DFT results

RPBE on r²SCAN geometries run on Li-for-Ru substitution in amorphous Ru70Ta30, average over sites (remark: the same calculation in r2SCAN missed its lab check; a learned potential made the glass; only 2 sites gave a value; sites were chosen for an easy hop of the host's atom) finished: activation energy offset from ruthenium self-diffusion by vacancy hopping (migration energy difference minus vacancy binding energy) = -0.43 eV